## Ga2PAs in P-4m2, +2.25% shear strain between [110] and [001]
DFT-PBE results
mean distance to the closest neighbouring atom: 2.419 angstrom
shortest bond length from As to its first coordination sphere: 2.457 angstrom
first-shell As bond distance (max.): 2.477 angstrom